First-principles data

| Crystal | System | Method | Principal ¹³C hyperfine value (smallest in size) [MHz] | Principal ¹³C hyperfine value (middle in size) [MHz] | Principal ¹³C hyperfine value (largest in size) [MHz] | Core-polarization part of the isotropic ¹³C hyperfine coupling [MHz] |
|---|---|---|---|---|---|---|
| 4H-SiC | F$_\text{C}$-V$_\text{Si}$ complex, 4H polytype, charge -2, spin 1/2, on the hexagonal site of Si and the quasi-cubic site of C, about C1 symmetry, nucleus: C with 3 Si at 1.83 to 1.84 Å, with the most spin | hybrid DFT (HSE06) | 62.8 | 62.9 | 246 | -70.1 |